Crystal	System	Method	Ionization potential [eV]
GaSe	sheet, two layers, parallel, Se over a deeper Se	r2SCAN+D3(BJ)	5.65
VSe2H	sheet	r2SCAN+D3(BJ)	6.09
BSe	two-dimensional crystal, two monolayers stacked with a 180° twist, selenium over hollow sites	r2SCAN+D3(BJ)	5.58
Pb<sub>2</sub>Bi<sub>2</sub>S<sub>5</sub>	two-dimensional crystal, bilayer, one layer rotated by 180°, S over deeper-lying S	TASK	6.35